Computed values

DFT (r2SCAN) run on α-Al2O3, complex of a H interstitial and a H interstitial, charge 0, Ci symmetry, atom: the other of the defect's two H, with 1 H as neighbours finished: largest eigenvalue of the on-site force-constant matrix (all other atoms held fixed) = 43.9 eV/Å², on-site IFC (intermediate axis, other atoms fixed) = 5.62 eV/Å², self-force constant along the softest principal axis with the rest of the lattice frozen = 2.33 eV/Å², ΔZPE (H − D, harmonic approximation) = 83 meV
DD-PBE0 on r2SCAN+rVV10 geometries run on anatase TiO2 with 2 O replaced by N and 1 O vacancy per 16 f.u., lowest-energy configuration found, zero stress, space group Pm (remark: not checked against measurements) finished: calculated band gap = 3.10 eV
transition-state theory on optB88-vdW//r2SCAN+rVV10 run on amorphous SiO2 film surface with an areal OH density of 4.1/nm², reaction O-[C5H13O2Si]* + Hf(MeCp)2Me(OMe) → O-Hf(MeCp)2(OMe)* + [C5H13O2Si]Me (Hf(MeCp)2Me(OMe) = methoxo(methyl)bis(methylcyclopentadienyl)hafnium) at a full inhibitor layer of trimethoxy(propyl)silane (bound by Si(nPr)(OMe)3 + H* → SiC5H13O2* + CH4O; 2.8 per nm²), less one molecule per cell,, supercell area 1.45 nm², p_gas = 10 Pa (remark: not checked against measurements; a spectator ligand has slipped on or left its metal; an unconfirmed saddle; one patch of a glass that a learned potential made; the separated products may be too high; the slab has a lower form; with estimated vibrations) finished: log10(r_net / s⁻¹) per site at 150 °C, competing reactions neglected = -18.1, log10(r_net / s⁻¹) per site at 250 °C, competing reactions neglected = -15.2, log10(r_net / s⁻¹) per site at 350 °C, competing reactions neglected = -13.2
r2SCAN+rVV10//rev-vdW-DF2 run on Pt(111) with adsorbed CH3NNH (remark: the same calculation in rev-vdW-DF2 missed its lab check) finished: E_ad (negative = bound) = -1.98 eV, formation energy E_f with respect to gaseous CH4, NH3 and H2 = 2.22 eV